Calculated properties

We ran DFT-r2SCAN on a Ga atom (bonded to 4 O; 3.92 Å from the defect) at an O vacancy (charge 0; the missing O was bonded to 1 Ga and 3 Zn; nearest metals Zn at 1.7 Å, Ga at 1.8 Å, Zn at 2.2 Å, Zn at 3.3 Å and Zn at 3.5 Å) in a-InGaZnO4 at a low density of 5.53 g/cm³ (remark: such values missed their lab check; a learned potential made the glass) and found that its C_Q(⁷¹Ga) is 21.7 MHz and its ηQ is 0.06.